Computed values

Calculations on InScMn2O6 (P-3m1, trigonal) (NM calculation) with PBE yield a N(E) within ~0.2 eV of E_F of 0.664 states/eV per atom.
With LDA, we obtain for B1 iron(II) oxide (remark: doubtful) a N(E) within ~0.2 eV of E_F of 0.996 states/eV per atom and a spin polarisation near the Fermi level of -40.93 %.
With PBEsol, we obtain for a sheet of TiSeTe a N(E) within ~0.2 eV of E_F of 0.447 states/eV per atom and an average in-plane Young's modulus of the sheet of 49.83 N/m.
With PBE, we obtain for a sheet of ZrSeTe (+1.5% biaxial strain in its plane) a N(E) within ~0.2 eV of E_F of 0.152 states/eV per atom, an E_strain of 3.221 meV/atom and an average in-plane stress σ_2D (+ tensile, − compressive) of 0.896 N/m.
Calculations on CsCl-type SbIn (Pm-3m) with r2SCAN yield a N(E) within ~0.2 eV of E_F of 0.546 states/eV per atom and an average Fermi velocity of 12.00 10⁵ m/s.
Calculations on β-Bi2Pd (-2.4% strain applied along the [110] axis) with optB88-vdW yield a N(E) within ~0.2 eV of E_F of 0.425 states/eV per atom, an average Fermi velocity of 8.408 10⁵ m/s, an E_strain of 2.380 meV/atom and a σ (uniaxial, tension positive) of -1.143 GPa.
With r2SCAN, we obtain for LiCdH2 (P4/mmm, tetragonal) (under 2.5 GPa pressure) a N(E) within ~0.2 eV of E_F of 0.161 states/eV per atom and an average Fermi velocity of 9.264 10⁵ m/s.
With LDA (VWN), we obtain for HfV (P-6m2) (at 5 GPa) a N(E) within ~0.2 eV of E_F of 1.568 states/eV per atom, an average Fermi velocity of 2.260 10⁵ m/s, a spin polarisation near the Fermi level of 24.34 % and a maximum local spin moment of 0.770 μB.
With r2SCAN, we obtain for Li2NbBiSe6 (R-3, rhombohedral) a N(E) within ~0.2 eV of E_F of 0.616 states/eV per atom.
Calculations on Hf3BC2 (I4/mmm, tetragonal) (under 12 GPa pressure) with PBEsol yield a N(E) within ~0.2 eV of E_F of 0.257 states/eV per atom.
Calculations on ScCo6InN2 (P4/mmm, tetragonal) with RPBE yield a N(E) within ~0.2 eV of E_F of 0.552 states/eV per atom, a spin polarisation near the Fermi level of -26.54 % and a maximum local spin moment of 0.955 μB.
With revPBE, we obtain for Ga2AlN2As (P3m1, trigonal) a N(E) within ~0.2 eV of E_F of 0.144 states/eV per atom.
Calculations on D023 zirconium trialuminide with r2SCAN+rVV10 yield a N(E) within ~0.2 eV of E_F of 0.253 states/eV per atom.
Calculations on MoCo3 (Pm-3m, cubic) with r2SCAN yield a N(E) within ~0.2 eV of E_F of 0.512 states/eV per atom, an average Fermi velocity of 2.981 10⁵ m/s, a spin polarisation near the Fermi level of 6.36 % and a maximum local spin moment of 0.523 μB.
With PBEsol, we obtain for WTiP2Cl2 (P-6m2, hexagonal) (same cell size and shape as WCrP2Cl2) a N(E) within ~0.2 eV of E_F of 0.728 states/eV per atom.
Calculations on platinum ditelluride (P-3m1, trigonal) (+1% strain applied along the [0001] axis) with r2SCAN+rVV10 yield a N(E) within ~0.2 eV of E_F of 0.391 states/eV per atom, an average Fermi velocity of 5.439 10⁵ m/s, an E_strain of 0.197 meV/atom and a σ (uniaxial, tension positive) of 0.285 GPa.
Calculations on Cu4In3Sn (Pmm2, orthorhombic) (-1% strain applied along the [100] axis) with PBE yield a N(E) within ~0.2 eV of E_F of 0.327 states/eV per atom, an E_strain of 0.393 meV/atom and a σ (uniaxial, tension positive) of -0.517 GPa.
Calculations on ZrTiNb2N4 (R3m, rhombohedral) (+1% equibiaxial strain in (0001)) with r2SCAN yield a N(E) within ~0.2 eV of E_F of 0.390 states/eV per atom, an E_strain of 2.909 meV/atom and an average in-plane stress (σ_xx + σ_yy)/2 (tensile > 0) of 4.560 GPa.
With PBEsol, we obtain for LiDyPd4 (F-43m, cubic) (biaxially strained by -2.25% in the (001) plane, cell otherwise fixed) a N(E) within ~0.2 eV of E_F of 3.178 states/eV per atom, a spin polarisation near the Fermi level of -81.65 %, a maximum local spin moment of 4.673 μB, an E_strain of 13.76 meV/atom and an average in-plane stress (σ_xx + σ_yy)/2 (tensile > 0) of -6.553 GPa.
With PBE, we obtain for PtNi3Si4 (Pm, monoclinic) (-0.5% equibiaxial strain in (100)) a N(E) within ~0.2 eV of E_F of 0.297 states/eV per atom, an E_strain of 0.601 meV/atom and an average in-plane stress (σ_xx + σ_yy)/2 (tensile > 0) of -1.457 GPa.
With PBEsol+SOC, we obtain for In2PSb (R-3m) a N(E) within ~0.2 eV of E_F of 0.490 states/eV per atom and an average Fermi velocity of 7.664 10⁵ m/s.
Calculations on CoAg2Al (P3m1, trigonal) (+0.75% strain applied along the [11-20] axis) with PBEsol yield a N(E) within ~0.2 eV of E_F of 0.649 states/eV per atom, an average Fermi velocity of 3.888 10⁵ m/s, a spin polarisation near the Fermi level of -38.24 %, an E_strain of 0.280 meV/atom and a σ (uniaxial, tension positive) of 0.898 GPa.
Calculations on MoVS2Se2 (P-6m2, hexagonal) with LDA yield a N(E) within ~0.2 eV of E_F of 0.428 states/eV per atom, a spin polarisation near the Fermi level of -6.15 % and a maximum local spin moment of 0.486 μB.
Calculations on TiGeSi (F222, orthorhombic) (biaxially strained by +1% in the (001) plane, cell otherwise fixed) with PBE yield a N(E) within ~0.2 eV of E_F of 0.364 states/eV per atom, an E_strain of 2.435 meV/atom and an average in-plane stress (σ_xx + σ_yy)/2 (tensile > 0) of 2.627 GPa.